{"compound": "cubic O8 Pb1 Sr6", "space_group": "Fm-3m, No. 225", "method": "PBEsol", "static k value": 14.2}
{"compound": "orthorhombic Al7 Ru1", "space_group": "Cmmm, No. 65", "method": "PBEsol", "atomic volume [A^3/atom]": 15.0}
{"compound": "trigonal Br1 Ga1 Hg1", "space_group": "P3m1, No. 156", "method": "r2SCAN+rVV10", "bulk elastic modulus [GPa]": 20}
{"compound": "ZrTiZn", "space_group": "P4/nmm", "system": "on the lattice of ZrTiCu", "method": "HSE06", "calculated energy band gap [eV]": 0.00}
{"compound": "cubic Cd1 Cu1 Si1", "space_group": "F-43m, No. 216", "method": "PBEsol", "Debye temperature from elastic constants [K]": 254.5}
{"compound": "ScAgO2", "space_group": "P63/mmc", "method": "PBEsol", "atomic volume [A^3/atom]": 13.5}
{"compound": "rhombohedral B1 In4 P5", "space_group": "R3m, No. 160", "system": "with the lattice vectors of Ga4BP5", "method": "PET-OMAD-S (machine-learned potential)", "remark": "without LO-TO splitting", "ω_max(Γ) [1/cm]": 822}
{"compound": "monoclinic Al1 As5 Ga1 In2 Sb1", "space_group": "Cm, No. 8", "system": "uniaxial strain ∥ [001]: +3%", "method": "BEEF-vdW", "calculated lowest direct bandgap [eV]": 0.649}
{"compound": "tetragonal Al1 As4 Au1 Ga2", "space_group": "I-42m, No. 121", "method": "GFN1-xTB (tight binding)", "atomic volume [A^3/atom]": 23.5}
{"compound": "tetragonal As3 Be4 Rb1", "space_group": "P4/mmm, No. 123", "system": "with the lattice vectors of KBe4As3", "method": "evGW@r2SCAN", "calculated lowest direct bandgap [eV]": 1.619}
{"compound": "cubic Ba1 F6 Fr2 Sr1", "space_group": "Fm-3m, No. 225", "system": "-2% (111) biaxial strain", "method": "PBEsol", "remark": "doubtful: the cell may not be fully relaxed", "calculated energy band gap [eV]": 5.43}
{"compound": "cubic Co4 Nb1 Sc1", "space_group": "F-43m, No. 216", "method": "HSE06", "minimum optical phonon frequency ω_min at the Γ point (imaginary modes negative) [1/cm]": 50.58}